DFT results

According to PET-OMat-S (machine-learned potential), C4 Hf1 Ta1 W4 (P2/m) has a formation energy of -0.33 eV per atom.
At the rev-vdW-DF2 level, At1 I3 (Cmc21) (remark: without LO-TO splitting) shows a highest zone-center phonon frequency of 131 cm⁻¹.
At the MACE-MPA-0 (machine-learned potential) level, As2 Na1 Ni1 V1 (I-4m2) shows a lowest optical phonon at the zone centre (negative if imaginary) of 74.92 cm⁻¹.
At the LDA level, ordered Cd0.5Hg0.25Zn0.25Te (P-4m2) shows a volume of 31.6 Å³ per atom.
According to PET-OMAD-S (machine-learned potential), ordered Ga0.25Al1.75NP (R3m) (remark: without LO-TO splitting) has a highest zone-center phonon frequency of 731 cm⁻¹.
At the r2SCAN level, ordered Ge0.5Si0.5O2 (C2221) shows a shear modulus (Hill average) of 30.40 GPa, a Young's modulus (Hill average) of 56.32 GPa, a highest zone-centre vibration of the computed cell of 1118 cm⁻¹, a Poisson's ratio (Hill average) of -0.074, a longitudinal speed of sound in a polycrystal of 4.230 km/s and a transverse speed of sound in a polycrystal of 3.092 km/s.
At the SevenNet-0 (machine-learned potential) level, As1 Nb1 P5 Ta2 V3 (Cm) shows a shear modulus (Hill average) of 63.31 GPa, a Young's modulus (Hill average) of 168.3 GPa, a highest zone-centre vibration of the computed cell of 352.3 cm⁻¹, an energy of mixing from Ta2Nb4AsP5 and Ta2V4AsP5 in the Cm structure of -3.278 meV/atom, a Poisson's ratio (Hill average) of 0.329 and a longitudinal speed of sound in a polycrystal of 5.685 km/s.
At the HSE06 level, ordered Al0.75Ga0.25P0.5Sb0.5 (C2) shows a volume of 24.4 Å³ per atom.
According to PBEsol, Co1 Hf2 N1 (Cmcm) (-2.4% uniaxial deformation along [010]) has a lowest optical phonon at the zone centre (negative if imaginary) of 58.27 cm⁻¹.
According to LDA, Nb2 Pd1 Pt1 (P4/mmm) (remark: doubtful) has a mean Fermi velocity of 5.240 10⁵ m/s.
At the HSE06 level, Ga1 La1 Zn3 (I4mm) (remark: without LO-TO splitting) shows a highest zone-center phonon frequency of 208 cm⁻¹.
At the r2SCAN level, V4Co4SiGe3 (P-43m) (remark: without LO-TO splitting) shows a highest zone-center phonon frequency of 385 cm⁻¹.
According to PBEsol, Nb1 O7 Sc2 Ti1 (Cm) has a volume of 13.3 Å³ per atom.
At the AM05 level, C3 Ge2 Si5 (I-4m2) (-1.6% (001) biaxial strain) shows a density of states within about 0.2 eV of the Fermi level of 0.196 states/eV per atom.
According to r2SCAN, Ag1 Al1 S2 (Pna21) (external pressure of 2 GPa) has a longest distance from S to its first shell of neighbours of 2.556 Å and a change in volume of -2.693 %.
At the LDA level, Al2 Cu1 Zr1 (P4/mmm) (remark: without LO-TO splitting) shows a highest zone-center phonon frequency of 356 cm⁻¹.
According to PBEsol, B8 Ti1 Y3 (P6/mmm) has a transverse speed of sound in a polycrystal of 5.824 km/s and an elastic Debye temperature of 856.6 K.
According to PET-MAD-S 1.6 (machine-learned potential), Ag1 Cu1 Y2 (P4/mmm) has a formation energy of -0.26 eV per atom.
At the r2SCAN level, Cd1 Pb2 S2 Se1 (C2/c) shows a volume of 25.5 Å³ per atom.
According to HSE06, Al2 Ca1 O6 Ti1 (R3) has a calculated smallest direct gap of 4.976 eV.
At the HSE06 level, Cd1 Mg2 Te6 Zn3 (P3m1) shows a calculated smallest direct gap of 2.094 eV.
At the rVV10 level, Hg1 P1 Sb1 (Cm) (-1.6% uniaxial deformation along [010]) shows a lowest optical phonon at the zone centre (negative if imaginary) of 24.84 cm⁻¹.
According to r2SCAN, Ba4 Ge3 O10 (I4/mmm) (constrained to the Ba4Sn3O10 lattice) has a calculated band gap of 0.40 eV.
At the SevenNet-0 (machine-learned potential) level, In1 La3 Mg2 (P4/mmm) (remark: without LO-TO splitting) shows a highest zone-center phonon frequency of 149 cm⁻¹.
According to PET-OMat-S (machine-learned potential), In3 N2 P1 Y6 (C2/m) has a lowest optical phonon at the zone centre (negative if imaginary) of 53.26 cm⁻¹.
At the r2SCAN level, Pt1 Ru1 (I41/amd) shows a volume of 14.3 Å³ per atom.
At the MS0 level, RuCu2 (I4/mmm) shows a volume of 12.1 Å³ per atom.
At the PBEsol level, K1 O3 P1 (R3m) shows a formation energy of -2.01 eV per atom. When K1 O3 P1 (monoclinic, P21/c) is measured, the formation enthalpy is -1246 kJ/mol.
At the PBEsol level, Eu1 La1 Pd2 Sb2 (P-3m1) shows a lowest optical phonon at the zone centre (negative if imaginary) of -35.72 cm⁻¹.
According to PBEsol, Al1 Pd1 Rh1 Ta1 (I4/mmm) has a longitudinal speed of sound in a polycrystal of 5.517 km/s, a transverse speed of sound in a polycrystal of 2.990 km/s and an elastic Debye temperature of 407.5 K.
At the LDA level, InAl4P4As (R3m) shows a formation energy of -0.48 eV per atom.
At the r2SCAN+D3(BJ) level, TaWS2Se2 (P3m1) (+3% biaxial strain in the (0001) plane, other dimensions held) shows a mean distance to the nearest neighbour of 2.502 Å, a shortest distance from Se to its first shell of neighbours of 2.563 Å and a longest distance from Se to its first shell of neighbours of 2.600 Å.